Calculated properties

CaBiTaO5 (P21/c) was studied in HSE06, where its cell volume per atom equals 14 Å^3/atom.
the Th6Mn23-type Zr$_6$Fe$_{23}$(311) surface was studied in r2SCAN, where its surface formation energy equals 2.5 J/m².
cubic Ca$_3$SnN (Pm-3m) was studied in r2SCAN, where its site magnetic moment (max.) equals 0.20 μB, its μ$_{0M}$ equals 0.04 T, its abs(P(E$_F$)) equals 34 % and its min(E$_{non}$-FM) − E$_{FM}$ equals 7 meV per magnetic atom.
Within r2SCAN+rVV10, the (110) surface of antiperovskite Ca3BiN (Pm-3m) is found to have an ionization energy of 2.0 eV.
Within r2SCAN+U, orthorhombic CaBiCrO$_5$ (Pbca) is found to have a volume increase of the Li-filled structure relative to the unfilled host of 6.9 %, an average Li intercalation voltage of 2.25 V, a ΔE vs. competing phases (Li-filled host) of 89 meV atom⁻¹, a moles of Li atoms taken up per mole of host formula units of 1 and a mean lithium binding energy at interstitial sites of 2.25 eV.
The (110) surface of KMgBO3 (P213) was studied in r2SCAN, where its ionization energy equals 4.4 eV.
orthorhombic In$_{10}$Si$_2$O$_{19}$ (Cmc2$_1$) was studied in HSE06, where its enthalpy of formation equals -1.7 eV per atom.
Within r2SCAN+rVV10, the (010) surface of Ca2Au2Bi (Cmmm) is found to have a workfunction of 4.3 eV.
Within r2SCAN, orthorhombic ordered FeGa$_{0.2}$Al$_{0.8}$ (Pmmm) is found to have a compression modulus of 138 GPa.
Within r2SCAN, the hexagonal MgNbN$_2$(10-13) surface (P6$_3$/mmc) is found to have a workfunction of 3.6 eV.
Within r2SCAN, monoclinic Cr$_3$Ir$_7$ (P2$_1$/m) is found to have a shear modulus of 171 GPa and an E of 421 GPa.
Mo on Sn's site in Ca7SnN6 (Ibam) was studied in the study of a defect (r2SCAN, against HSE06's band edges, with one trapped carrier's self-interaction removed), where its E$_{form}$ (mid-gap Fermi level, growth conditions favoring the defect) equals -0.96 eV.
rhombohedral Ho$_2$SnI$_2$ (R-3m) was studied in r2SCAN+rVV10, where its compression modulus equals 25 GPa.
the orthorhombic Zr$_3$Ni$_2$Ge$_3$(010) surface (Cmcm) (non-spin-polarized) was studied in r2SCAN, where its workfunction equals 3.4 eV.
cubic Cr$_2$Co$_{21}$B$_6$ (Fm-3m) was studied in r2SCAN, where its cell volume per atom equals 10 Å^3/atom.
Within r2SCAN, orthorhombic NdCoGa (Pnma) (remark: 4f moments left out) is found to have a site magnetic moment (max.) of 1.54 μB, a μ$_{0M}$ of 0.00 T, an abs(P(E$_F$)) of 0.00 % and a min(E$_{non}$-FM) − E$_{FM}$ of -56 meV per magnetic atom.